{"formula": "amorphous SiO2 with 4.1 OH per nm²", "case": "reacted AlEt3 (split into C4H10Al (on O) and C2H5 (on Si)), coverage 0.69 per nm²", "xc": "r²SCAN on r²SCAN+rVV10 geometries", "remark": "one small patch, and a learned potential made the glass; the surface is metastable, as it has a lower form; other products may be lower", "shift of the vacuum level by the adsorbate (relative to the adsorbate-free surface) [eV]": -0.23}